DFT results

Calculations on a vacant C site near the interface of SiO2 on 4H-SiC(11-20) (at a depth of 2.3 Å in the 4H-SiC from interface 1, site bound to 4 Si) with DFT-HSE06 (remark: one site in one model; involves a charge that breaks a bond of the interface's own; this method missed its lab check) yield a vertical -1-to--2 level measured from the valence band maximum of 4H-SiC of 3.52 eV, an E_relax after vertical transition (-1 → -2) of 0.42 eV, a vertical -2-to--1 level measured from the valence band maximum of 4H-SiC of 2.58 eV, an E_relax after vertical transition (-2 → -1) of 0.52 eV and a ΔQ (-1/-2) of 1.7 amu^½ Å.